First-principles data

Task: estimate the r²SCAN+rVV10 result for RbSn₂As₂ (C2/m, #12) (remark: with most of the surface rearranged).
Answer: crystal elongation from the Wulff construction 1.08, equilibrium crystal shape (ECS) flatness 1.01, dominant facet family's share of the equilibrium crystal shape (ECS) area 23 %, weighted surface energy of the Wulff shape 0.52 J m⁻², E_f of a 5 nm nanoparticle -0.229 eV per atom and sphericity Ψ of the equilibrium particle shape 0.94